Sr2ZnGe3 (Cm, #8) by PBEsol -> average distance from the Ge site to its first coordination shell 2.929 Å